First-principles data

## hafnium(IV) oxide (Pca2_1, #29), point defect Ta_{Hf}, charge 0, spin 1/2, about C1 symmetry
PBEsol on HSE06 geometries results
remark: the electron may be partly the host's own
total net spin on hafnium atoms: 0.13 electrons
total net spin on oxygen atoms: 0.27 electrons
total net spin on tantalum atoms: 0.60 electrons

## HfZrO4 (Pc), Si on Hf's site next to a vacancy of O, polar orthorhombic phase, Hf and Zr in alternate (001) planes, charge -1, spin 1/2, on the O site with 2 Hf and 1 Zr at a mean 2.11 Å, about C1 symmetry
DD-PBE0 on HSE06 geometries results
total net spin on hafnium atoms: 0.08 electrons
total net spin on oxygen atoms: 0.31 electrons
total net spin on silicon atoms: 0.46 electrons
total net spin on zirconium atoms: 0.15 electrons